Simulation summary

LAK on r²SCAN geometries predicts that an O atom (bonded to 1 In, 2 Ga and 1 Zn; 3.36 Å from the defect) at an O vacancy holding one H (charge +1; as H on metal; the missing O was bonded to 1 In, 1 Ga and 2 Zn; nearest metals Ga at 2.0 Å, Zn at 2.2 Å, Zn at 2.4 Å, In at 3.0 Å and Ga at 3.1 Å) in a-InGaZnO4 (remark: such values missed their lab check; a learned potential made the glass; the sign means little, as η is near 1) has a C_Q (e²qQ/h) of ¹⁷O of 1.82 MHz.